According to PBEsol+D3(BJ), zinc bromide (P4_2/nmc) has a maximum zone-centre vibrational frequency of the computational cell of 281.9 cm-1.